Simulation summary

ZrRhIrSn intermetallic (I-4m2) / DFT (r2SCAN) / mean imaginary dielectric constant ε₂ due to interband transitions at wavelengths of 800 to 2500 nm: 27